r²SCAN gives Li4ZrS4 (C2/m) a nearest-neighbour Li–S distance of 2.41 Å and a nearest-neighbour Zr–S distance of 2.56 Å. r²SCAN predicts that La2Ni3AlSn4 (No. 115) has a plasma frequency of 3.95 eV, a √⟨v_F²⟩ of 5.30 ×10⁵ m/s, an interconnect figure of merit ρλ of 18.0 ×10⁻¹⁶ Ω m², an ω_p,min of 2.43 eV, a maximum plasma frequency of 4.52 eV and a ρ × λ (best axis) of 14.0 ×10⁻¹⁶ Ω m². r²SCAN predicts that SrMg4Ag (No. 51) has a L* (CIELAB colour) of 90, a CIE a* of -2, a CIELAB b* of 0.00 and a metric chroma C*_ab of 2. r²SCAN predicts that Rb3KAg2H6 (No. 164) has an electron band mass of 1.40 m_e. r²SCAN predicts that FeOs2Be3 (No. 194) has an interstitial electron count per f.u. of 0.29. r²SCAN gives MgMnAu6 (No. 12) a ΔE_f of -0.31 eV atom⁻¹. r²SCAN gives ScMg2Au8 (No. 12) an ε_2^inter(3 eV) of 11 and an ε_2^inter(5 eV) of 5.4. r2SCAN with spin–orbit coupling gives MgInGaS4 (No. 82) a split-off energy Δ_so of 0.073 eV, a spin splitting ΔE_VB of 0.00 meV and a CB spin splitting of 0.00 meV. As measured, WO3 (P21/c) has an electron mass of 0.9 m_e (298 K, approximate value). r²SCAN gives WO3 (P-421m) an in-plane (ab) electron effective mass of 0.85 m_e and a conduction-band effective mass along c of 4.5 m_e. r²SCAN gives Y2TiAlN (P4/mmm) a mean Bader effective charge Q_B of Y of 1.52 e, a mean Bader effective charge Q_B of Ti of 0.86 e, a mean Bader effective charge Q_B of Al of -1.87 e and a mean Bader effective charge Q_B of N of -2.02 e. r²SCAN gives La2ScAu4Al3 (P-4m2) a La 5d orbital occupancy per atom of 2.2, an occupied La 5d band centre relative to E_F of -2.12 eV, a La 4f orbital occupancy per atom of 0.1, an occupied La 4f band centre relative to E_F of -1.89 eV, a Sc 3d orbital occupancy per atom of 1.8 and an occupied Sc 3d band centre relative to E_F of -2.11 eV. r²SCAN predicts that LaPtZnGe2 (No. 129) has a L* (CIELAB colour) of 77, a CIE a* of -1, a CIELAB b* of 0.00 and a metric chroma C*_ab of 2.